First-principles data

Compound  Space group  Case  Theory  Compression modulus [GPa]
CoInSn  P4/mbm  superlattice period 1 + 1  MACE-MPA-0 (machine-learned potential)  89
HfTiCu$_3$  P2$_1$/m  superlattice period 2 + 2  SevenNet-0 (machine-learned potential)  134